At the HSE06 ΔSCF on r²SCAN+rVV10 geometries level, a C atom (in C4H10O3P; bonded to 2 H, C and P) of reacted BuPO3H2 (split into C4H10O3P (on Zr) and H (on O)) on hydroxyl-covered monoclinic ZrO$_{2}$($\bar{1}$11) with a bridging OH density of 4.5 × 10¹⁴ cm⁻² (adsorbed at a surface density of 0.75 × 10¹⁴ per cm²) (remark: not checked against measurements; other products may be lower) shows a core-level C 1s binding-energy shift (relative to C bonded to 2 H, C and P in gaseous BuPO3H2) of -1.01 eV.

According to transition-state theory with Eckart tunneling on r²SCAN-D4//ωB97X-D3(BJ), the gas-phase insertion SiH2Cl2 + SiF2 → SiH2ClSiClF2 (remark: the same calculation in ωB97M-V missed its lab check on rates; may be far slower at low pressure) has a log10 of the high-pressure-limit rate constant (cm³ molecule⁻¹ s⁻¹) at 100 °C of -19.3, a log10 of the high-pressure-limit rate constant (cm³ molecule⁻¹ s⁻¹) at 200 °C of -18.3, a log10 of the high-pressure-limit rate constant (cm³ molecule⁻¹ s⁻¹) at 300 °C of -17.6 and a log10 of the high-pressure-limit rate constant (cm³ molecule⁻¹ s⁻¹) at 400 °C of -17.1.

At the r²SCAN + Boltzmann transport with a constant relaxation time level, Zr$_{5}$ZnSn$_{3}$ [P6$_{3}$/mcm, No. 193] (r²SCAN geometry) (remark: this method missed its lab check on Hall coefficients for a constant mean free path; so anisotropic that a polycrystal's value can lie far from the mean) shows a weak-field ordinary Hall coefficient at 295 K with the magnetic field along the a axis of -2.82 ×10⁻¹⁰ m³/C, an ordinary Hall coefficient R$_{0}$ in the low-field limit (T = 295 K, H ∥ c, negative for electrons) of 11.3 ×10⁻¹⁰ m³/C and an ordinary Hall effect (OHE) coefficient averaged over orientations at 295 K (weak field, negative for electrons) of 1.90 ×10⁻¹⁰ m³/C.

At the PBEsol on r²SCAN+rVV10 geometries level, a free-standing (101) film of 6 cation layers cut from polar orthorhombic (Pca21) Hf0.5Zr0.5O2 (polar axis c, Hf and Zr in alternate planes, bare) (remark: not checked against measurements; includes the effect of the field from its faces' net charge) shows a surface excess energy per unit area relative to the parent crystal, averaged over both sides of 1.797 J m-2 and an energy measured from that of the bulk P21/c monoclinic structure of 743.1 meV per cation.

At the HSE06 (relaxed in HSE06) level, a-In-Ga-O (In:Ga = 1:5) containing an Cl_i defect (site where it sits as a chloride ion in charge state -1, Cl bonded to In at 2.55 Å and Ga at 2.65 Å, E$_{F}$ at the CBM, relative to ½Cl$_{2}$) (remark: a learned potential made the glass; not checked against measurements; one site in one model) shows a charged-state formation energy (q = -1) of -0.47 eV.

At the ωB97X-D3(BJ) level, the gas-phase protolysis CoCp2 + HCOOH → Co(HCOO)Cp + CpH shows a bond length r(Co–C) (reactant 1, reacting bond) of 2.08 Å, a BO_Mayer(Co–C) of the reacting bond in reactant 1 of 2.18, a Hirshfeld charge of Co in the first reactant of 0.12 e, a reacting H-O bond distance in reactant 2 of 0.97 Å and a Mayer's bond order for the reacting hydrogen-oxygen bond in the second-listed reactant of 0.95.

At the RPBE on r²SCAN geometries level, Mo$_{Si}$ in tungsten silicide (WSi$_{2}$) [I4/mmm, No. 139] (remark: not checked against measurements; may not be converged with the cell's size) shows a solution energy of Mo relative to bulk Mo and bulk Si of 3.41 eV.

According to harmonic transition-state theory on rev-vdW-DF2, Al(CH$_{3}$CH(CH$_{2}$)CH$_{3}$)2Br* dissociation to Al(CH$_{3}$CH(CH$_{2}$)CH$_{3}$)Br* + CH$_{3}$CH(CH$_{2}$)CH$_{3}$* on the Al/Sc termination of Al$_{3}$Sc(111) (remark: this method missed its lab check on barriers) has a base-10 logarithm of the forward reaction rate constant in s⁻¹ at 200 °C of 5.9, a base-10 logarithm of the forward reaction rate constant in s⁻¹ at 300 °C of 7.0, a base-10 logarithm of the forward reaction rate constant in s⁻¹ at 400 °C of 7.8, a log10 of the reverse rate coefficient in s⁻¹ per surface site at 300 °C, for unit coverages of the reacting species of 6.3 and a log10 of the reaction probability per incident gas molecule at 300 °C of 0.0.